| Crystal | Functional | Remark | Result |
|---|---|---|---|
| single Ni adatom on monolayer MoSe2 | transition-state theory on HSE06//r2SCAN+rVV10 with r2SCAN+rVV10's prefactor | the same calculation in r2SCAN+rVV10 missed its lab check on barriers | per-path rate constant for hopping in the lowest-barrier direction at 25 °C 0.0054 s⁻¹; per-path rate constant for hopping in the lowest-barrier direction at 100 °C 5.6 s⁻¹; per-path rate constant for hopping in the lowest-barrier direction at 250 °C 15000 s⁻¹; per-path rate constant for hopping in the lowest-barrier direction at 400 °C 1.2e+06 s⁻¹ |
| a single Ni adatom on Au(111) under 3% of biaxial compression | transition-state theory on PBEsol | not checked against measurements; the adatom is metastable, as it's lower once it enters or rearranges the surface; the prefactor is assumed, and may be tenfold off | per-path rate constant for hopping in the lowest-barrier direction at 25 °C 1.3e+11 s⁻¹; per-path rate constant for hopping in the lowest-barrier direction at 100 °C 3.5e+11 s⁻¹ |
| Pt monomer on Nb(110) | transition-state theory on r2SCAN+rVV10 | this method missed its lab check on barriers | per-path rate constant for hopping in the lowest-barrier direction at 25 °C 390 s⁻¹; per-path rate constant for hopping in the lowest-barrier direction at 100 °C 30000 s⁻¹; per-path rate constant for hopping in the lowest-barrier direction at 250 °C 4.4e+06 s⁻¹; per-path rate constant for hopping in the lowest-barrier direction at 400 °C 7e+07 s⁻¹ |
| C adatom on bare NiAl(110) | transition-state theory on rev-vdW-DF2 | the same calculation in r2SCAN+rVV10 missed its lab check on barriers; the prefactor is assumed, and may be tenfold off | per-path rate constant for hopping in the lowest-barrier direction at 25 °C 5.4e-17 s⁻¹; per-path rate constant for hopping in the lowest-barrier direction at 100 °C 4.7e-11 s⁻¹; per-path rate constant for hopping in the lowest-barrier direction at 250 °C 0.00030 s⁻¹; per-path rate constant for hopping in the lowest-barrier direction at 400 °C 1.9 s⁻¹ |
| single W adatom on Ru-substituted Cu(111) (Ru in 1/4 of the top layer) | transition-state theory on PBEsol | not checked against measurements; the adatom is metastable, as it's lower once it enters or rearranges the surface; the added element's arrangement is assumed; the prefactor is assumed, and may be tenfold off | per-path rate constant for hopping in the lowest-barrier direction at 25 °C 510000 s⁻¹; per-path rate constant for hopping in the lowest-barrier direction at 100 °C 1.7e+07 s⁻¹; per-path rate constant for hopping in the lowest-barrier direction at 250 °C 1e+09 s⁻¹; per-path rate constant for hopping in the lowest-barrier direction at 400 °C 1e+10 s⁻¹ |
| single Y adatom on monolayer WS2 | transition-state theory on HSE06//r2SCAN+rVV10 | the same calculation in r2SCAN+rVV10 missed its lab check on barriers; the prefactor is assumed, and may be tenfold off | per-path rate constant for hopping in the lowest-barrier direction at 25 °C 3300 s⁻¹; per-path rate constant for hopping in the lowest-barrier direction at 100 °C 300000 s⁻¹; per-path rate constant for hopping in the lowest-barrier direction at 250 °C 5.6e+07 s⁻¹; per-path rate constant for hopping in the lowest-barrier direction at 400 °C 1.1e+09 s⁻¹ |
| Rh monomer on Pt(111) | transition-state theory on r2SCAN+rVV10 | this method missed its lab check on barriers | per-path rate constant for hopping in the lowest-barrier direction at 25 °C 2.8e+09 s⁻¹; per-path rate constant for hopping in the lowest-barrier direction at 100 °C 1e+10 s⁻¹; per-path rate constant for hopping in the lowest-barrier direction at 250 °C 4.5e+10 s⁻¹ |
| H monomer on Mo(100) | transition-state theory on PBEsol | the same calculation in r2SCAN+rVV10 missed its lab check on barriers; the search for paths was incomplete; a saddle lies slightly off the traced path; the prefactor is assumed, and may be tenfold off | per-path rate constant for hopping in the lowest-barrier direction at 25 °C 3.5e+09 s⁻¹; per-path rate constant for hopping in the lowest-barrier direction at 100 °C 2e+10 s⁻¹; per-path rate constant for hopping in the lowest-barrier direction at 250 °C 1.5e+11 s⁻¹; per-path rate constant for hopping in the lowest-barrier direction at 400 °C 5.1e+11 s⁻¹ |
| isolated zinc adatom on TiN(111) with NH groups filling all nitrogen sites of the next growth layer | transition-state theory on RPBE with r2SCAN+rVV10's prefactor | the same calculation in r2SCAN+rVV10 missed its lab check on barriers; an idealized termination; only a scale, as the barrier is under 3 kT | per-path rate constant for hopping in the lowest-barrier direction at 25 °C 6.6e+11 s⁻¹; per-path rate constant for hopping in the lowest-barrier direction at 100 °C 6.6e+11 s⁻¹; per-path rate constant for hopping in the lowest-barrier direction at 250 °C 6.6e+11 s⁻¹; per-path rate constant for hopping in the lowest-barrier direction at 400 °C 6.6e+11 s⁻¹ |
| a single Bi adatom on Hf(0001) | transition-state theory on RPBE with PBEsol's prefactor | the same calculation in r2SCAN+rVV10 missed its lab check on barriers; the slab's magnetism may be an artefact; only a scale, as the barrier is under 3 kT | per-path rate constant for hopping in the lowest-barrier direction at 250 °C 5.6e+10 s⁻¹; per-path rate constant for hopping in the lowest-barrier direction at 400 °C 1.1e+11 s⁻¹ |
| Bi monomer on Ir(100) | transition-state theory on r2SCAN+rVV10 | this method missed its lab check on barriers | per-path rate constant for hopping in the lowest-barrier direction at 25 °C 5e-05 s⁻¹; per-path rate constant for hopping in the lowest-barrier direction at 100 °C 0.11 s⁻¹; per-path rate constant for hopping in the lowest-barrier direction at 250 °C 660 s⁻¹; per-path rate constant for hopping in the lowest-barrier direction at 400 °C 83000 s⁻¹ |
| a single Sn adatom on monolayer 1T-PtS2 | transition-state theory on rev-vdW-DF2 with r2SCAN+rVV10's prefactor | the same calculation in r2SCAN+rVV10 missed its lab check on barriers | per-path rate constant for hopping in the lowest-barrier direction at 25 °C 1.2e+11 s⁻¹ |
| single Ag adatom on bare rutile TiO2(110) | transition-state theory on PBEsol with r2SCAN+rVV10's prefactor | the same calculation in r2SCAN+rVV10 missed its lab check on barriers; the search for paths was incomplete; a saddle lies slightly off the traced path; depends on the slab's thickness | per-path rate constant for hopping in the lowest-barrier direction at 25 °C 2.8e+08 s⁻¹; per-path rate constant for hopping in the lowest-barrier direction at 100 °C 1.4e+09 s⁻¹; per-path rate constant for hopping in the lowest-barrier direction at 250 °C 9.2e+09 s⁻¹; per-path rate constant for hopping in the lowest-barrier direction at 400 °C 2.6e+10 s⁻¹ |
| a single Bi adatom on monolayer MoTe2 | transition-state theory on PBEsol with r2SCAN+rVV10's prefactor | the same calculation in r2SCAN+rVV10 missed its lab check on barriers; a closer site of lower spin may have been missed | per-path rate constant for hopping in the lowest-barrier direction at 25 °C 1.2e+10 s⁻¹; per-path rate constant for hopping in the lowest-barrier direction at 100 °C 2.6e+10 s⁻¹ |
| a single Mg adatom on Ti(0001) | transition-state theory on r2SCAN+rVV10 with PBEsol's prefactor | this method missed its lab check on barriers | per-path rate constant for hopping in the lowest-barrier direction at 25 °C 3.4e+08 s⁻¹; per-path rate constant for hopping in the lowest-barrier direction at 100 °C 1.6e+09 s⁻¹; per-path rate constant for hopping in the lowest-barrier direction at 250 °C 9.7e+09 s⁻¹; per-path rate constant for hopping in the lowest-barrier direction at 400 °C 2.6e+10 s⁻¹ |
| one Ag adatom on adsorbate-free wurtzite ZnO(10-10) | transition-state theory on r2SCAN+rVV10 | this method missed its lab check on barriers; the program warned about an electronic state; only a scale, as the barrier is under 3 kT | per-path rate constant for hopping in the lowest-barrier direction at 25 °C 1e+11 s⁻¹; per-path rate constant for hopping in the lowest-barrier direction at 100 °C 1.6e+11 s⁻¹; per-path rate constant for hopping in the lowest-barrier direction at 250 °C 2.7e+11 s⁻¹; per-path rate constant for hopping in the lowest-barrier direction at 400 °C 3.7e+11 s⁻¹ |
| a single Na adatom on Pd(100) | transition-state theory on RPBE with PBEsol's prefactor | the same calculation in r2SCAN+rVV10 missed its lab check on barriers; the slab's magnetism may be an artefact; only a scale, as the barrier is under 3 kT | per-path rate constant for hopping in the lowest-barrier direction at 400 °C 1.8e+11 s⁻¹ |
| Ti/WC(0001) (W-terminated, clean), single adatom | transition-state theory on rev-vdW-DF2 with r2SCAN+rVV10's prefactor | the same calculation in r2SCAN+rVV10 missed its lab check on barriers | per-path rate constant for hopping in the lowest-barrier direction at 25 °C 1.9e+10 s⁻¹; per-path rate constant for hopping in the lowest-barrier direction at 100 °C 5.1e+10 s⁻¹ |
| Ni₁ on 1.5% biaxially strained (tensile) graphene | transition-state theory on r2SCAN+rVV10 | this method missed its lab check on barriers | per-path rate constant for hopping in the lowest-barrier direction at 25 °C 3.8e+07 s⁻¹; per-path rate constant for hopping in the lowest-barrier direction at 100 °C 3.9e+08 s⁻¹; per-path rate constant for hopping in the lowest-barrier direction at 250 °C 5.5e+09 s⁻¹; per-path rate constant for hopping in the lowest-barrier direction at 400 °C 2.4e+10 s⁻¹ |
| Zn/m-HfO2(-111) (single adatom, clean surface) | transition-state theory on r2SCAN+rVV10 | this method missed its lab check on barriers; a lower route may have been missed | per-path rate constant for hopping in the lowest-barrier direction at 25 °C 1.2e+08 s⁻¹; per-path rate constant for hopping in the lowest-barrier direction at 100 °C 1.5e+09 s⁻¹; per-path rate constant for hopping in the lowest-barrier direction at 250 °C 2.4e+10 s⁻¹; per-path rate constant for hopping in the lowest-barrier direction at 400 °C 1.2e+11 s⁻¹ |
| N monomer on Rh(100) | transition-state theory on RPBE with r2SCAN+rVV10's prefactor | the same calculation in r2SCAN+rVV10 missed its lab check on barriers | per-path rate constant for hopping in the lowest-barrier direction at 25 °C 170000 s⁻¹; per-path rate constant for hopping in the lowest-barrier direction at 100 °C 5.3e+06 s⁻¹; per-path rate constant for hopping in the lowest-barrier direction at 250 °C 2.6e+08 s⁻¹; per-path rate constant for hopping in the lowest-barrier direction at 400 °C 2.2e+09 s⁻¹ |
| Zr monomer on Ag(111) | transition-state theory on PBEsol with r2SCAN+rVV10's prefactor | the same calculation in r2SCAN+rVV10 missed its lab check on barriers; only a scale, as the barrier is under 3 kT | per-path rate constant for hopping in the lowest-barrier direction at 25 °C 7.6e+11 s⁻¹; per-path rate constant for hopping in the lowest-barrier direction at 100 °C 8.5e+11 s⁻¹; per-path rate constant for hopping in the lowest-barrier direction at 250 °C 9.6e+11 s⁻¹; per-path rate constant for hopping in the lowest-barrier direction at 400 °C 1e+12 s⁻¹ |
| lone W adatom on an Cr-doped W(110) surface (1/4 of top-layer sites substituted) | transition-state theory on r2SCAN+rVV10 with PBEsol's prefactor | not checked against measurements; the slab's magnetism may be an artefact; the added element's arrangement is assumed | per-path rate constant for hopping in the lowest-barrier direction at 25 °C 9.1e-12 s⁻¹; per-path rate constant for hopping in the lowest-barrier direction at 100 °C 4.4e-07 s⁻¹; per-path rate constant for hopping in the lowest-barrier direction at 250 °C 0.095 s⁻¹; per-path rate constant for hopping in the lowest-barrier direction at 400 °C 86 s⁻¹ |
| N adatom on bare TaC(100) | transition-state theory on r2SCAN+rVV10 | this method missed its lab check on barriers | per-path rate constant for hopping in the lowest-barrier direction at 25 °C 9.7e-11 s⁻¹; per-path rate constant for hopping in the lowest-barrier direction at 100 °C 4.3e-06 s⁻¹; per-path rate constant for hopping in the lowest-barrier direction at 250 °C 0.90 s⁻¹; per-path rate constant for hopping in the lowest-barrier direction at 400 °C 810 s⁻¹ |
| Re monomer on Zn(0001) | transition-state theory on PBEsol with r2SCAN+rVV10's prefactor | the same calculation in r2SCAN+rVV10 missed its lab check on barriers; functionals disagree on its spin | per-path rate constant for hopping in the lowest-barrier direction at 25 °C 1.1e-07 s⁻¹; per-path rate constant for hopping in the lowest-barrier direction at 100 °C 0.0010 s⁻¹; per-path rate constant for hopping in the lowest-barrier direction at 250 °C 31 s⁻¹; per-path rate constant for hopping in the lowest-barrier direction at 400 °C 9700 s⁻¹ |
| Ga monomer on Al(100) | transition-state theory on RPBE with r2SCAN+rVV10's prefactor | the same calculation in r2SCAN+rVV10 missed its lab check on barriers | per-path rate constant for hopping in the lowest-barrier direction at 25 °C 2.5e+06 s⁻¹; per-path rate constant for hopping in the lowest-barrier direction at 100 °C 4.5e+07 s⁻¹; per-path rate constant for hopping in the lowest-barrier direction at 250 °C 1.2e+09 s⁻¹; per-path rate constant for hopping in the lowest-barrier direction at 400 °C 7.3e+09 s⁻¹ |
| Sb adatom on bare InAs(110) | transition-state theory on HSE06//r2SCAN+rVV10 with r2SCAN+rVV10's prefactor | the same calculation in r2SCAN+rVV10 missed its lab check on barriers; the prefactor is assumed, and may be tenfold off | per-path rate constant for hopping in the lowest-barrier direction at 25 °C 6.7e+06 s⁻¹; per-path rate constant for hopping in the lowest-barrier direction at 100 °C 9.1e+07 s⁻¹; per-path rate constant for hopping in the lowest-barrier direction at 250 °C 1.8e+09 s⁻¹; per-path rate constant for hopping in the lowest-barrier direction at 400 °C 9.3e+09 s⁻¹ |
| a single Zn adatom on monolayer 1T-ZrS2 | transition-state theory on rev-vdW-DF2 with r2SCAN+rVV10's prefactor | the same calculation in r2SCAN+rVV10 missed its lab check on barriers; only a scale, as the barrier is under 3 kT | per-path rate constant for hopping in the lowest-barrier direction at 25 °C 1.2e+12 s⁻¹; per-path rate constant for hopping in the lowest-barrier direction at 100 °C 1.8e+12 s⁻¹; per-path rate constant for hopping in the lowest-barrier direction at 250 °C 2.8e+12 s⁻¹; per-path rate constant for hopping in the lowest-barrier direction at 400 °C 3.7e+12 s⁻¹ |
| isolated Ru adatom on two pseudomorphic Mo layers grown on Ru(0001) | transition-state theory on RPBE | not checked against measurements; the search for paths was incomplete; a lower route may have been missed; the adatom is partly embedded, or the surface buckles under it; the added element's arrangement is assumed; the prefactor is assumed, and may be tenfold off | per-path rate constant for hopping in the lowest-barrier direction at 25 °C 1.7e+06 s⁻¹; per-path rate constant for hopping in the lowest-barrier direction at 100 °C 4.5e+07 s⁻¹; per-path rate constant for hopping in the lowest-barrier direction at 250 °C 2e+09 s⁻¹; per-path rate constant for hopping in the lowest-barrier direction at 400 °C 1.7e+10 s⁻¹ |
| lone Pt adatom on biaxially stretched single-layer MoS2 (1.5% tensile strain) | transition-state theory on PBEsol with r2SCAN+rVV10's prefactor | the same calculation in r2SCAN+rVV10 missed its lab check on barriers | per-path rate constant for hopping in the lowest-barrier direction at 25 °C 1.5 s⁻¹; per-path rate constant for hopping in the lowest-barrier direction at 100 °C 430 s⁻¹; per-path rate constant for hopping in the lowest-barrier direction at 250 °C 280000 s⁻¹; per-path rate constant for hopping in the lowest-barrier direction at 400 °C 1e+07 s⁻¹ |
| single Bi_ad on Si(111) with all top-layer Si atoms singly F-terminated | transition-state theory on rev-vdW-DF2 | the same calculation in r2SCAN+rVV10 missed its lab check on barriers; the adatom is metastable, as it's lower once it enters or rearranges the surface; an idealized termination; the prefactor is assumed, and may be tenfold off; only a scale, as the barrier is under 3 kT | per-path rate constant for hopping in the lowest-barrier direction at 25 °C 3.7e+12 s⁻¹; per-path rate constant for hopping in the lowest-barrier direction at 100 °C 5.2e+12 s⁻¹; per-path rate constant for hopping in the lowest-barrier direction at 250 °C 8.2e+12 s⁻¹; per-path rate constant for hopping in the lowest-barrier direction at 400 °C 1.1e+13 s⁻¹ |
| individual hydrogen adatom on the surface of monolayer 1T-SnS2 | transition-state theory on r2SCAN+rVV10 | this method missed its lab check on barriers; may depend on the cell and k-mesh | per-path rate constant for hopping in the lowest-barrier direction at 25 °C 2.7e+07 s⁻¹; per-path rate constant for hopping in the lowest-barrier direction at 100 °C 3.4e+08 s⁻¹; per-path rate constant for hopping in the lowest-barrier direction at 250 °C 6.3e+09 s⁻¹; per-path rate constant for hopping in the lowest-barrier direction at 400 °C 3.3e+10 s⁻¹ |